Compound & Symmetry & Case & Method & Remark & Result & experiment \\
\hline
Na$_2$MnN$_2$(11-20) surface & #164 & t$_{film}$ = 7.4 Å & PBEsol & - & density of states within about 0.2 eV of the Fermi level 0.327 states/eV per atom; spin polarisation near the Fermi level -53.63 %; largest spin moment on one atom 2.188 μB & - \\
NiFe & - & thin (001)-oriented layer, ~8 Å thick ({311} of the parent cubic lattice), outermost Fe replaced by Mn & PBEsol & - & density of states within about 0.2 eV of the Fermi level 0.879 states/eV per atom; spin polarisation near the Fermi level -42.05 %; largest spin moment on one atom 3.577 μB & - \\
AlTaTe$_4$ & #10 & freestanding sheet, thickness of 2 layers & LDA (VWN) & doubtful: the k-mesh, or the interpolation on it, may be too coarse & density of states within about 0.2 eV of the Fermi level 0.278 states/eV per atom & - \\
MnNiTe$_2$ & #166 & - & AM05 & doubtful & density of states within about 0.2 eV of the Fermi level 0.524 states/eV per atom; mean Fermi velocity 4.292 10⁵ m/s; spin polarisation near the Fermi level 21.32 %; largest spin moment on one atom 3.769 μB & - \\
pyrite-type NiS2 & Pa-3 & (001) surface, 8.3 Å film & PBE & - & density of states within about 0.2 eV of the Fermi level 0.614 states/eV per atom & - \\
CoNiGe2Si2 & R3m & (11-20) surface, 5.8 Å film & r2SCAN & - & density of states within about 0.2 eV of the Fermi level 0.608 states/eV per atom & - \\
Fe$_2$CoO$_3$ & - & thin (001)-oriented layer, roughly 13 Å in thickness, outermost Fe sites occupied by Mn & PBEsol & - & density of states within about 0.2 eV of the Fermi level 0.537 states/eV per atom; spin polarisation near the Fermi level -73.40 %; largest spin moment on one atom 4.204 μB & - \\
LaNi$_2$P$_2$ & #139 & - & PBE & - & density of states within about 0.2 eV of the Fermi level 0.393 states/eV per atom & - \\
ordered NiGe$_{0.5}$Si$_{0.5}$(100) surface & #4 & t$_{film}$ = 9.2 Å & PBEsol & - & density of states within about 0.2 eV of the Fermi level 0.373 states/eV per atom & - \\
Ti$_2$Zn & - & thin (001)-oriented layer, roughly 11 Å in thickness, outermost Ti sites occupied by Hf & PBEsol & - & density of states within about 0.2 eV of the Fermi level 0.819 states/eV per atom; spin polarisation near the Fermi level 8.48 %; largest spin moment on one atom 0.109 μB & - \\
L11 NiCu(11-20) surface & - & t$_{film}$ = 4.9 Å & PBEsol & - & density of states within about 0.2 eV of the Fermi level 1.221 states/eV per atom & - \\
FeB-type HfSi & Pnma & (010) surface, 3.8 Å film & PBEsol & - & density of states within about 0.2 eV of the Fermi level 0.625 states/eV per atom & - \\
RhNiAs(100) surface & #129 & t$_{film}$ = 7.1 Å & PBEsol & - & density of states within about 0.2 eV of the Fermi level 0.617 states/eV per atom & - \\
A15 wolfram(111) surface & - & t$_{film}$ = 4.0 Å & PBE & - & density of states within about 0.2 eV of the Fermi level 1.484 states/eV per atom & - \\
MoCrSi$_2$ & #4 & - & PBEsol & - & density of states within about 0.2 eV of the Fermi level 0.889 states/eV per atom & - \\
TaRuCoAl & P4mm & (110) surface, 8.8 Å film & revPBE & doubtful & density of states within about 0.2 eV of the Fermi level 0.452 states/eV per atom & - \\
eta-AuSn4 & Ccce & (001) surface, 9.7 Å film & r2SCAN & - & density of states within about 0.2 eV of the Fermi level 0.407 states/eV per atom & - \\
ThCr2Si2-type SrCo$_2$P$_2$(101) surface & #139 & t$_{film}$ = 7.1 Å & PBE & - & density of states within about 0.2 eV of the Fermi level 0.536 states/eV per atom & - \\
SnCuO$_2$ & #99 & - & LDA & doubtful: it relaxed to a cell whose proportions differ from the given one's by over 8% & density of states within about 0.2 eV of the Fermi level 0.470 states/eV per atom; mean Fermi velocity 3.307 10⁵ m/s & - \\
AgS & C2/c & (010) surface, 8.5 Å film & PBE & - & density of states within about 0.2 eV of the Fermi level 0.637 states/eV per atom & - \\
1T-titanium(IV) selenide & - & freestanding sheet, thickness 1 layer & LDA & - & density of states within about 0.2 eV of the Fermi level 0.324 states/eV per atom & - \\
Ni$_3$Sn(0001) surface & #194 & t$_{film}$ = 4.2 Å & RPBE & - & density of states within about 0.2 eV of the Fermi level 1.416 states/eV per atom & - \\
SrHg & #221 & - & PBEsol & - & density of states within about 0.2 eV of the Fermi level 0.682 states/eV per atom & - \\
ferrite (elemental iron) & - & - & WC & - & density of states within about 0.2 eV of the Fermi level 0.963 states/eV per atom; mean Fermi velocity 4.025 10⁵ m/s; spin polarisation near the Fermi level 46.94 %; largest spin moment on one atom 2.183 μB & ordered moment 2.18 μB (for Fe, spin moment, 3d plus 4s, neutron diffraction) \\
ordered NiP$_{0.5}$As$_{0.5}$(010) surface & #12 & t$_{film}$ = 3.5 Å & PBEsol & doubtful & density of states within about 0.2 eV of the Fermi level 0.392 states/eV per atom & - \\
MgPb(100) surface & #51 & t$_{film}$ = 16.0 Å & r²SCAN+rVV10 & doubtful: the k-mesh, or the interpolation on it, may be too coarse & density of states within about 0.2 eV of the Fermi level 0.362 states/eV per atom & - \\
hcp palladium(10-10) surface & - & t$_{film}$ = 18.8 Å & PW91 & - & density of states within about 0.2 eV of the Fermi level 2.205 states/eV per atom & - \\
TiMoN$_2$(10-10) surface & #164 & t$_{film}$ = 9.7 Å & rVV10 & - & density of states within about 0.2 eV of the Fermi level 0.437 states/eV per atom & - \\
PdAuSn$_8$ & #21 & - & LDA & - & density of states within about 0.2 eV of the Fermi level 0.383 states/eV per atom & - \\
TiSi2 & - & (001) film, about 7 Å thick, with V for the outermost Si & PBEsol & - & density of states within about 0.2 eV of the Fermi level 1.248 states/eV per atom; spin polarisation near the Fermi level -15.56 %; largest spin moment on one atom 1.100 μB & - \\
cobalt disilicide & - & thin (110)-oriented layer, roughly 11 angstroms thick & PBEsol & - & density of states within about 0.2 eV of the Fermi level 0.453 states/eV per atom & - \\
TaWN$_2$(11-20) surface & #156 & t$_{film}$ = 9.2 Å & LDA & - & density of states within about 0.2 eV of the Fermi level 0.453 states/eV per atom & - \\